First-principles data

1. tetragonal LaZnGe₃ (lanthanum zinc germanide) [I4̄m2, tetragonal]: DFT-r2SCAN D(E) averaged from about 0.2 eV below to about 0.2 eV above EF 0.395 states/eV per atom, direction-averaged Drude plasma frequency 4.543 eV, ħω_p,ab 4.572 eV, Drude plasma energy ħω_p along the c axis 4.485 eV, orientationally averaged ρλ figure of merit 16.38 10⁻¹⁶ Ω m², basal-plane resistivity scaling figure of merit (ρ0λ) 16.39 10⁻¹⁶ Ω m²